Compound	Space group	System	Functional	Remark	Result
NiSi	Pnma	randomly placed Pt atoms on Ni sites, 3.1 per 100 lattice sites, or 6% of the Ni sites	DFT-PBEsol	-	ρ<sub>calc</sub> 6.58 g/cm^3; ΔV/V<sub>0</sub> vs. the defect-free crystal with equal site count (uncertainty ≥ 0.5 percentage points) 1.7 %
decomposition of surface-bound N<sub>2</sub>H<sub>4</sub> to surface-bound NH<sub>2</sub>NH and H on Mo(110) with 10.7 coadsorbed F atoms per nm²	-	in-plane cell area 1.12 nm²	rev-vdW-DF2	the layer has a lower arrangement that the search missed; the layer rearranges into a higher form than its reference, and a lower one may exist	length of the breaking N-H bond in the transition state 1.32 Å; magnitude of the TS imaginary frequency with the slab atoms held fixed 1224 cm⁻¹; total net Bader charge of the adsorbed species in the TS geometry -0.14 e; ΔZPE‡ (forward) -0.20 eV
amorphous SiO<sub>2</sub> with 4.1 OH/nm²	-	reaction C7H18NO2Si* + H* → C3H9N + C4H10O2Si* at a full inhibitor layer of (3-aminopropyl)triethoxysilane (bound by APTES + H* → SiC7H18NO2* + C2H6O; 1.4 per nm²), A = 1.45 nm² per cell	transition-state theory on rev-vdW-DF2//r²SCAN+rVV10	r2SCAN+rVV10 missed its lab check on layers' densities and losses; a higher saddle may lie on the way; one patch of a glass that a learned potential made; the saddle covers only part of the step; the slab has a lower form	common logarithm of the net per-site reaction rate in s⁻¹ at 150 °C, competition from other reactions ignored -14.2; common logarithm of the net per-site reaction rate in s⁻¹ at 250 °C, competition from other reactions ignored -8.8; common logarithm of the net per-site reaction rate in s⁻¹ at 350 °C, competition from other reactions ignored -5.2; common logarithm of the net per-site reaction rate in s⁻¹ at 450 °C, competition from other reactions ignored -2.5
elementary step AlH<sub>3</sub>I* + * → AlH<sub>3</sub>* + I* on θ-CuAl<sub>2</sub>(001) with Al termination	-	-	rev-vdW-DF2	this method missed its lab check	barrier height from the adsorbed reactant to the transition state 0.24 eV